First-principles data

Within DFT (LDA), a two-dimensional (2D) nanosheet of WMoO6 (biaxial strain ε_∥ = +0.8%) is found to have a mean electron mass of 0.63 m_e. Within DFT (LDA), CdPb2ZnO4 (#44) is found to have a mean electron mass of 0.26 m_e. Within DFT (r2SCAN), Zn6S2Te3Se (#1) (at a pressure of 1 GPa) is found to have a mean electron mass of 0.14 m_e. Within DFT (r2SCAN), Cs3TcO4 (#121) is found to have a mean electron mass of 1.23 m_e. Sn2H2Cl4 (#14) was studied in DFT (r2SCAN), where its mean electron mass equals 1.68 m_e. SrLi2O2 (I41/amd) was studied in DFT (r2SCAN), where its mean electron mass equals 0.47 m_e. 1T-PtS2 (#164) (strained +2.25% in shear between [11-20] and [0001]) was studied in rVV10 (remark: doubtful), where its mean electron mass equals 0.26 m_e. SrPbBi4O8 (#8) was studied in r²SCAN+D3(BJ), where its mean electron mass equals 0.52 m_e.